{"formula": "[Pt(C₂H₃O₂)(H₂O)₃]⁺ cation in water", "case": "square planar, singlet, ligand bound by 1 carboxyl O; ligand, in any protonation state: acetate", "xc": "B3LYP-D4/C-PCM with no outer waters", "length of the bond between Pt and the carboxyl O of the ligand [Å]": 2.003, "minimum Pt–O(H2O) bond distance [Å]": 2.032, "maximum Pt–O(water) bond length [Å]": 2.070}